Re at a Σ = 11 (113)[1$\bar{1}$0] symmetric tilt GB in body-centred cubic Mo, one impurity atom per 0.99 nm²
functional: DFT (r2SCAN)
remark: only its sign was checked against measurements
Rice-Wang change in the work of separation per solute atom (negative if embrittling) (solute at its most stable site on either fracture surface): 0.35 eV
change in the work of separation per area (solute at its most stable site on either fracture surface): 0.06 J/m²

SiO2 on the polar faces of 4H-SiC (model 4), C atom (bonded to 3 Si at 1.78 to 1.79 Å; 2.1 Å from the defect's centre; 6.0 Å into the 4H-SiC from the interface at the C face (000-1) of 4H-SiC) at a Si vacancy (charge -3; spin moment 1 μB; 3.9 Å into the 4H-SiC from the interface at the C face (000-1) of 4H-SiC) in a stack
functional: HSE06 ΔSCF
remark: atoms' shifts narrowly missed their lab check; one small model of the interface; the mean of any spin-split line
core-level C 1s binding-energy shift (relative to the mean line inside the 4H-SiC without the defect): -2.99 eV

Er_Li defect at the (11$\bar{2}$0) 180° domain wall in R3c LiNbO$_{3}$, Y wall, defect charge +2 e, site (0.25, 0.25, 0.25) of the paraelectric rhombohedral parent cell, A$_{wall}$ = 82 Å² per defect
functional: r²SCAN+rVV10
remark: not checked against measurements; uncorrected for its images' field, which can attract the wall
barrier for the wall to step through the defect (easier direction): 0.118 eV
barrier for the wall to step through the defect (harder direction): 0.133 eV
highest overall climb for the wall to pass the defect (easier direction): 0.246 eV
highest overall climb for the wall to pass the defect (harder direction): 0.246 eV

SiBr$_{2}$ on Si-terminated tetragonal WSi$_{2}$(112)
functional: r²SCAN+rVV10//rev-vdW-DF2
remark: the same calculation in rev-vdW-DF2 missed its lab check
adsorption energy (negative if bound): -2.68 eV
formation energy (against HBr(g), SiH4(g) and H2(g)): -2.62 eV

surface reaction CH$_{2}$C(C)C(C)CHCHC_ads → CH$_{2}$C(C)CCHCHC_ads + C$_{ads}$ over Ru(0001)
functional: RPBE//rev-vdW-DF2
activation barrier from the adsorbed reactant: 1.42 eV

gaseous Zr2(C6H18N4Si)2(NMe2)4 in the saturated vapor over solid Zr2(C6H18N4Si)2(NMe2)4 (C6H18N4Si has SMILES CN(C)[Si]([N-2])(N(C)C)N(C)C), molecular crystal, sp. gr. C2/c, Z(primitive) = 2
functional: r²SCAN+rVV10//rev-vdW-DF2
remark: the same calculation in rev-vdW-DF2 missed its lab check on differences between like compounds; melting and decomposition are ignored
mole fraction (at the temperature where the vapor pressure is 1 Torr): 1

Y-substituted wurtzite GaN (25% cation-site substitution), no applied stress, one quasirandom Ga$_{36}$Y$_{12}$N$_{48}$ supercell, single-domain homogeneous reversal by way of the h-BN-type structure
functional: r²SCAN+rVV10
remark: this method missed its lab check; real films switch at far lower fields
intrinsic coercive field from the path's steepest slope (forward): 28.3 MV/cm
intrinsic coercive field from the path's steepest slope (backward): 26.4 MV/cm

InGaZnO$_{4}$ in the amorphous state, In atom (with a share of the trapped electrons; neighbours O at 2.06, 2.31, 2.31 and 2.38 Å; nearest metal Zn at 2.86 Å; 1.63 Å from the defect) at an O vacancy (charge 0; the missing O was bonded to 3 In and 1 Zn; nearest metals Zn at 1.6 Å, In at 1.6 Å, In at 2.3 Å, In at 2.5 Å and Ga at 3.6 Å)
functional: LAK ΔSCF on r²SCAN geometries
remark: not checked against measurements; a learned potential made the glass
core-level In 3d binding-energy shift (relative to its element's mean in the defect-free film): 0.14 eV

reaction Mo(N(CH3)2)4(g) + 2 SiH4(g) → MoSi2(s) + 4 CH3NCH2(g) + 6 H2(g)
functional: ωB97M-V with measured sublimation enthalpies and rev-vdW-DF2's formation energy of the solid
remark: this method missed its lab check
reaction enthalpy at 298 K: 0.16 eV

bare Si(100), with buckled dimers (p(2×2)) versus dried amorphous SiO2, with strained, exposed Si and 1.4 free OH per nm², initial uptake of Si2H6 with no inhibitor, precursor at 10 Pa
functional: transition-state theory on optB88-vdW//r²SCAN+rVV10 (no better than guessing on published processes)
remark: r2SCAN+rVV10 missed its lab check on sticking probabilities; first steps on ideal surfaces, not a film's selectivity; one patch of a glass that a learned potential made; the slab has a lower form; this approach missed its lab check on selectivity; uptake on dried SiO2 may be too low
log10 of the uptake rate on bare Si over that on dried SiO2 (400 °C): 3.3

the gas-phase ion-pair formation e⁻ + WF2Cl → WFCl⁺ + F⁻ + e⁻
functional: B2GP-PLYP-D3(BJ)//ωB97X-D3(BJ)
remark: not checked against measurements
thermochemical threshold energy at 0 K: 10.40 eV

normal Si-Si bond near the interface between Si(001) and Si$_{4}$O$_{5}$N$_{2}$, 1.0 Å into the Si from interface 1, total charge 0, reaction: Si-Si + HF → Si-F + H-Si
functional: hybrid DFT (HSE06)
remark: one path at one site in one model; not checked against measurements
energy of the initial state relative to the neutral site alone and HF in the gas: -0.06 eV
energy of the transition state relative to the neutral site alone and HF in the gas: 1.44 eV
energy of the final state relative to the neutral site alone and HF in the gas: -0.50 eV

aqueous reaction Si(NH$_{2}$)F$_{2}$-NH$_{2}$ + HF + H$_{3}$O⁺ (Si–N cleavage, silicon nitride cluster model), 3 additional explicit water molecules, 1 M preassociated etchant, associative pathway
functional: r²SCAN-D4/SMD//B3LYP-D4
remark: this method missed its lab check
Gibbs energy of the fifth intermediate relative to the separated reactants (adduct, 25 °C): -129.3 kJ/mol
Gibbs energy of the fifth transition state relative to the separated reactants (Si-N breaks, 25 °C): -67.7 kJ/mol
Gibbs energy of the product complex relative to the separated reactants (25 °C): -149.2 kJ/mol

zinc blende AlN with B on 8.33% of the cation sites, stress-free, one quasi-random Al44B4N48 cell
functional: r²SCAN+rVV10
effective coordination number of Al: 4.0
mean bond length of Al: 1.884 Å
effective coordination number of B: 3.9
mean bond length of B: 1.662 Å
effective coordination number of N: 3.8
mean bond length of N: 1.853 Å

aqueous cleavage of the Si-O bond of Si(OH)3-OH by two HF, 3 additional explicit water molecules, 1 M preassociated etchant, associative pathway
functional: LC-ωPBE-D3(BJ)/SMD//B3LYP-D4
remark: this method missed its lab check; the change with temperature is unreliable
log10 of the Eyring rate per bond in s⁻¹ (80 °C, 1 mol/L of preassociated etchant): 2.3

gaseous ZrF2(NMe2)2, name: bis(dimethylamido)difluorozirconium
functional: r²SCAN-D4//ωB97X-D3(BJ)
remark: not checked against measurements; the ion is at best metastable; a dipole-bound anion wouldn't show in this basis
adiabatic electron affinity: 0.00 eV